First-principles data

crystal & method & remark & bond dissociation energy at 0 K [eV] \\
\hline
gas-phase dissociation BCl3(NMe3) → BCl3 + NMe3 & ωB97M-V//ωB97X-D3(BJ) & not checked against measurements & 1.33 \\